Compound  Symmetry  Theory  Result
KGdW (KGdW₂O₈)  C2/c  r²SCAN  number of 5d electrons per tungsten atom in filled states 3.1; occupied W 5d band center relative to the valence band maximum -3.74 eV; number of 2p electrons per oxygen atom in filled states 4.8; occupied O 2p band center relative to the valence band maximum -1.99 eV
Gd7Ti8O26  P1  r2SCAN+U  number of 2p electrons per oxygen atom in filled states 4.9; occupied O 2p band center relative to the valence band maximum -4.21 eV